crystal; space group; functional; result
ScAgIn; P-6m2; r2SCAN; "In 5p electron count per atom (filled states) 2.8; occupied In 5p band centre relative to EF -2.50 eV"
GaNi4Ca2Si3; P-4m2; r2SCAN; "bare plasma frequency ωpl 4.76 eV; vF,rms 4.79 ×10⁵ m/s; interconnect figure of merit ρλ 10.7 ×10⁻¹⁶ Ω m²; smallest intraband plasma frequency 3.89 eV; largest principal value of ωp 5.14 eV; ρλ product along the best axis 8.85 ×10⁻¹⁶ Ω m²"
Ba2Lu2O5; P4/mmm; r2SCAN; "computed V(∂Eg^dir/∂V) -1.86 eV; B 102 GPa"
AlZn5Ca6; Cmmm; r2SCAN; "C11 74.6 GPa; C12 6.3 GPa; C13 29.3 GPa; C22 75.8 GPa; C23 28.4 GPa; C33 54.0 GPa"
C14H12CoN4O5; C2/m; r2SCAN+rVV10 shifted to the HSE06 gap; "refractive index n (λ → ∞) 1.83; high-frequency dielectric constant 3.35; RI at 589 nm 1.97; static electronic birefringence 0.559; optical birefringence at 589 nm 0.755; photon energy at which the direct absorption coefficient reaches 1 μm⁻¹ 2.27 eV"
FeRh2Se4; Cm; r2SCAN; C46 -4.0 GPa
LiMn3P3O12; C2/c; r2SCAN+U; "average QTAIM atomic volume of Li 3.7 Å^3; average QTAIM atomic volume of Mn 8.9 Å^3; average QTAIM atomic volume of P 2.7 Å^3; average QTAIM atomic volume of O 14.3 Å^3"
NaCs2IF6; P-1; r2SCAN; "hole mass 14° off the (010) normal 5.3 mₑ; hole mass along an axis tilted 13° from [101] 6.9 mₑ; hole mass along an axis tilted 15° from [10−1] 10 mₑ"